cleavage of HCHO* into HCO* and H* on the (111) face of iridium predosed with 2.5 Me-amd per square nanometre, 1.61 nm² cell, Me-amd: N,N'-dimethylacetamidinate by harmonic transition-state theory on RPBE//rev-vdW-DF2 (remark: any barrier to entering the layer is left out) => log10 of the probability of reaction per impinging gas molecule at 300 °C, provided the layer does not block it -3.3
amorphous Ga2O3, Ga atom (bonded to 4 O at 1.78 to 1.93 Å), undefected host, quenched structure no. 7 by DFT (r2SCAN) (remark: such values missed their lab check; a learned potential made the glass) => nuclear quadrupole coupling constant C_Q of ⁷¹Ga 24.8 MHz, asymmetry parameter of the nuclear quadrupole interaction 0.88
the reaction MoCp(CO)2(NO)* + O* → MoCp(CO)(NO)* + CO2* on Mo(321) precovered with 10.8 O per nm², 1.67 nm² cell by optB88-vdW//rev-vdW-DF2 (remark: the same calculation in rev-vdW-DF2 missed its lab check on clean surfaces' barriers; the barrier may be too high, as the path starts above the reactants' lowest state; the layer rearranges into a higher form than its reference, and a lower one may exist; the clean surface's cell may differ in width; the clean surface's value is doubtful) => coverage-induced shift of the transition-state energy from its clean-surface value, both relative to the gas phase 4.18 eV
hydroxylated α-Al2O3(0001) (15.3 bridging OH/nm²), C atom (in C4H10AlO4; bonded to 3 H and O) of the adsorbed product of the step O-AlMe(OiPr)* + O3 → O-Al(OiPr)(OOOMe)* (earlier: AlMe2(OiPr) monomer binds at O-H and loses Me as CH4), coverage = 0.73/nm2 by r2SCAN ΔSCF on r2SCAN+rVV10 geometries (remark: not checked against measurements; the product may have lower forms) => C 1s BE shift from the gas-phase DMAI value for C with bonds to 3 H and Al 1.38 eV, initial-state part of the C 1s shift (relative to C bonded to 3 H and Al in gaseous AlMe2(OiPr)) 1.71 eV, final-state C 1s core-level shift contribution relative to the C bonded to 3 H and Al in free AlMe2(OiPr) molecules -0.33 eV
amorphous InGaZnO4 surface model (OH coverage = 6.9 nm⁻²), band of the Ga-O stretch of OH bonded to Ga (the higher in wavenumber of 2 such; one mode per cell) at the reacting site before the step O-H* + AlMe3 → O-AlMe2* + CH4, cell area 1.2 nm² by DFT (PBEsol) (remark: one small patch, and a learned potential made the glass) => average length of the bonds undergoing the stretching vibration 1.786 Å
HfSiO4 (space group I41/amd), Si on Hf's site next to Ti on Hf's site, charge -1, spin 1/2, about Cs symmetry, nucleus: Si with 4 O at 1.62 to 1.63 Å, 3.41 Å from the atom with the most spin by r2SCAN on HSE06 geometries (remark: the isotropic part lacks core polarization) => isotropic hyperfine interaction with the ²⁹Si nucleus -7.83 MHz, b(²⁹Si) (A∥ = a + 2b) -0.78 MHz
Si(001)-2×1 with all other surface sites capped by H, band of the rock of GeH3 bonded to Ge (mixed with the rock of GeH3 bonded to Si; 2 modes per cell) at the reacting site after the step Ge2H6(g) → GeH3* + GeH3* (at the two atoms of one dimer (bare Si and bare Ge)), cell area 2.4 nm² by DFT (PBEsol) (remark: the product may have lower forms) => harmonic vibrational frequency (intensity-weighted average) 436 cm⁻¹
Fe (space group Im-3m), cleavage through a sheet of interstitial H in the (110) plane, 4.55 H per nm² or 1 per 4 primitive cells of the plane, neutral cell, cut between atomic planes 1.97 Å apart by r2SCAN on rescaled PBEsol geometries => change in relaxed work of separation per H atom (bulk-to-surface segregation energy, negative if embrittling) -0.90 eV, relative change in relaxed W_sep vs. the pure crystal -12.2 %
gas-phase addition WO2Cl2 + SiH3N(CH3)2 → WO(N(CH3)2)(SiH3O)Cl2 by transition-state theory with Eckart tunneling on ωB97M-V//ωB97X-D3(BJ) (remark: not checked against measurements; overstated, as the saddle lies below the reactants; may be far slower at low pressure) => decadic logarithm of the reaction rate constant in cm³ per molecule per second at 100 °C in the high-pressure limit -15.0, decadic logarithm of the reaction rate constant in cm³ per molecule per second at 200 °C in the high-pressure limit -15.3, decadic logarithm of the reaction rate constant in cm³ per molecule per second at 300 °C in the high-pressure limit -15.5, decadic logarithm of the reaction rate constant in cm³ per molecule per second at 400 °C in the high-pressure limit -15.6
amorphous In-Ga-Zn oxide (In:Ga:Zn = 1:3:2), In atom (bonded to 6 O; 2.83 Å from the defect) at interstitial H (charge +1; as a hydroxyl; nearest metals Ga at 2.3 Å, Zn at 2.4 Å, Zn at 2.4 Å, Ga at 2.7 Å and Zn at 2.7 Å) by LAK on r2SCAN geometries (remark: such values missed their lab check, which had only other elements; a learned potential made the glass) => nuclear quadrupole interaction constant C_Q(¹¹⁵In) -262 MHz
SiF3CH3 + Al(CH3)3 → SiF2(CH3)2 + Al(CH3)2F (gas-phase ligand exchange) by ωB97M-V//ωB97X-D3(BJ) => Eckart transmission coefficient for the highest-energy transition state at 100 °C 1, Eckart transmission coefficient for the highest-energy transition state at 200 °C 1, Eckart transmission coefficient for the highest-energy transition state at 300 °C 1, Eckart transmission coefficient for the highest-energy transition state at 400 °C 1
ZrCl4 + BBr3 → ZrBrCl3 + BBr2Cl (gas-phase ligand exchange) by ωB97X-D3(BJ) => entropy change at 298 K and 1 bar from the separated reactants to the singlet activated complex of step 1 of 2 -160.2 J/(mol K), zero-point correction to the barrier measured from the separated reactants for step 1 of 2 on the singlet pathway 0.5 kJ mol⁻¹
dissociation of adsorbed AlH(CH3)2 into adsorbed AlH(CH3) and CH3 on the Al/Co-terminated CoAl(110) surface already bearing 6.6 CH3 per nm², surface cell area 0.91 nm² by rev-vdW-DF2 (remark: this method missed its lab check on clean surfaces' barriers; the layer rearranges into a higher form than its reference, and a lower one may exist; the saddle has no imaginary mode on a rigid slab) => forward activation barrier from the adsorbed reactant 1.16 eV, reverse reaction barrier with respect to separately adsorbed products 0.99 eV
iridium monosilicide (IrSi) (space group Pnma), vacancy-mediated migration of titanium, substitutional on the Ir site, paired with an Ir vacancy, b < a < c setting, chemical potentials limited by the elemental phases or spontaneous vacancy formation, competing compounds neglected by RPBE on r2SCAN geometries (remark: the same calculation in r2SCAN missed its lab check; an upper bound; diffusion in real samples may be far faster) => activation energy of diffusion with equilibrium vacancies, Ir-rich 4.39 eV, activation energy of diffusion with equilibrium vacancies, Si-rich 3.06 eV
the reaction Pt(CH3)2(CO)2(g) → Pt(s) + 1/3 C2H2(g) + 2 CO(g) + 4/3 CH4(g) by CCSD(T) with measured sublimation enthalpies => enthalpy of reaction at 298 K -0.12 eV
thermal ALD of Ni on Ni(111) using Ni(dmap)2 followed by HCOOH, doses: 10 Pa for 2 s then 100 Pa for 10 s, with 5 s purges, dmap: 1-dimethylamino-2-propoxide by a mean-field microkinetic model on optB88-vdW//rev-vdW-DF2 (worse than guessing on published processes) (remark: this model missed its lab check; the model has no sink for the precursor's carbon, so any that stays limits growth; no sign that the precursor is stable) => atomic layer deposition window, upper temperature (scanned 50–400 °C) 300 °C
periodic stack of TiO2 and HfO2 (100) layers sharing one rutile lattice, stacking: 7/1 cation planes, applied stress: none, space group: P2/m, reference axes: ideal rutile cell by DFT (LDA) (remark: the same calculation in PBEsol on the r2SCAN+rVV10 structure missed its lab check; the rutile cell can't hold a distortion that may lower it) => ε_∞ along a 7.08, ε^∞_bb 7.15, optical dielectric constant along the c axis 8.34
amorphous ternary oxide containing indium and gallium in a mole ratio of 1 to 2, O atom (bonded to 3 Ga; 3.79 Å from the defect) at interstitial H (charge -1; as H on metal; nearest metals Ga at 1.8 Å, In at 2.0 Å, In at 2.1 Å, Ga at 3.0 Å and Ga at 3.6 Å) by DFT (r2SCAN) (remark: such values missed their lab check; a learned potential made the glass; usually not the lowest form at this charge) => C_Q (e²qQ/h) of ¹⁷O 4.82 MHz, asymmetry parameter of the nuclear quadrupole interaction 0.61
ordered Hf0.5Zr0.5O2 (space group Pc), defect pair of a silicon-for-hafnium substitution and a silicon-for-hafnium substitution, polar orthorhombic phase, alternating Hf/Zr (001) layers, charge state +1, S = 1/2, approximately C1 symmetry by DD-PBE0 on HSE06 geometries (remark: a lower, rearranged state exists) => total spin population on the Hf atoms 0.00 electrons, total spin population on the O atoms 1.03 electrons, total spin population on the Si atoms -0.02 electrons, total spin population on the Zr atoms -0.01 electrons
β-Si3N4(0001) with 6.0 NH2 and 6.0 NH per nm², reaction N-H* + HfBr4 → N-HfBr3* + HBr (first ligand exchange), 1.50 nm² cell by HSE06-D3(BJ)//r2SCAN+rVV10 (remark: r2SCAN+rVV10 missed its lab check on barriers; a lower path may exist; the path ends above the lowest product, and the step's own rise may be far lower) => energetic span δE, max(E_j − E_i) with state j after state i, desorption included 1.21 eV
bare (110)-oriented tungsten surface, ordered monolayer of the sulfonic acid C18H38O3S (R-SO3H → RSO3* + ½ H2, R = octadecyl), coverage 3.54 molecules nm⁻², 1 per surface cell by optB88-vdW on rev-vdW-DF2 geometries (remark: not checked against measurements) => reaction energy per molecule relative to the uncoated surface and gas-phase molecules (negative = favorable) -4.52 eV
SiH2CH3 on Si-terminated tetragonal WSi2(112) with 8.0 preadsorbed Cl atoms per nm², surface cell area 1.24 nm² by r2SCAN+rVV10//rev-vdW-DF2 (remark: the same calculation in rev-vdW-DF2 missed its lab check on clean surfaces; the surface itself rearranges; the layer rearranges into a higher form than its reference, and a lower one may exist; an adsorbed state may be short-lived; the layer has a lower arrangement that the search missed; may include a further rebuilding of the surface) => adsorption energy difference from the bare surface (positive if weaker) 0.75 eV
O vacancy with added H near the interface of amorphous Al2O3 on β-Ga2O3(-201), 6.0 Å into β-Ga2O3 from interface 1 by hybrid DFT (HSE06) (remark: one site in one model; shallow levels aren't counted; the passivant doesn't stay bonded at the defect; its depth differs with its charge) => stable charge with the Fermi level at the VBM of β-Ga2O3 3 e, stable charge with the Fermi level at the CBM of β-Ga2O3 1 e
the aqueous cleavage of the Si-O bond of Si((CH2)3NH2)(OH)2-OSiH3 (a cluster model of a low-k film or a silane's monolayer) by acid hydrolysis with H3O⁺, 3 further explicit waters, etchant at 1 mol/L, associative path by r2SCAN-D4/SMD//B3LYP-D4 (remark: this method missed its lab check; the change with temperature is unreliable) => log10 k (Eyring, per bond, k in s⁻¹, 80 °C, 1 M etchant) 0.1, log10 k (Eyring, per bond, k in s⁻¹, 160 °C, 1 M etchant) 2.2